First-principles data

PBE run on VTeSe, sheet finished: highest spin moment of any atom = 1.286 μB
r2SCAN run on MnTi2Ca2O8 (C2/m, monoclinic), -1% biaxial strain parallel to (001) finished: highest spin moment of any atom = 2.501 μB
PBE run on NiClBr, two-dimensional (2D) nanosheet finished: highest spin moment of any atom = 1.419 μB, average in-plane Young's modulus Y2D = 44.98 N/m
r2SCAN run on CuCrTaO4 (P4122) finished: highest spin moment of any atom = 3.710 μB
PBE+U run on Cr2Na5F13 (C2/m, monoclinic) finished: highest spin moment of any atom = 2.100 μB
PBE run on V3CP (Cmcm) finished: highest spin moment of any atom = 0.000 μB
PBE run on Fe3CrO6 (R3, rhombohedral), -2% biaxial strain parallel to (0001) finished: highest spin moment of any atom = 3.408 μB, strain energy = 8.569 meV per atom, avg. in-plane stress (+ = tension) = -6.766 GPa
PBE run on CrFeBr6, sheet, +0.8% biaxial strain in its plane (remark: not the ground state) finished: highest spin moment of any atom = 3.802 μB, strain energy = 0.698 meV per atom, average in-plane stress (tensile positive) = 0.275 N/m
PBE+U run on PbGd2BaO5 (P4/mbm, tetragonal) finished: highest spin moment of any atom = 6.840 μB
PBE run on Co2IrNiAs2 (P-62m), -1% biaxial strain in the (0001) plane finished: highest spin moment of any atom = 0.528 μB, strain energy = 1.141 meV per atom, avg. in-plane stress (+ = tension) = -1.114 GPa
HSE06 run on Ru2CaBaO6 (I-42m, tetragonal) finished: highest spin moment of any atom = 1.418 μB
HSE06 run on VSe2, two-dimensional (2D) nanosheet (remark: doubtful) finished: highest spin moment of any atom = 1.385 μB
PBEsol run on FeLiF3 (Cmc21, orthorhombic), -1.2% biaxial strain parallel to (001) finished: highest spin moment of any atom = 3.495 μB
r2SCAN run on VLi2O3 (Cc, monoclinic), alternating spin-up and spin-down (100) planes finished: highest spin moment of any atom = 0.767 μB
PBE+U run on BaLaCoO4 (Aea2) finished: highest spin moment of any atom = 2.900 μB
LDA run on TiSnEu2O6 (P4/mmm, tetragonal) finished: highest spin moment of any atom = 6.656 μB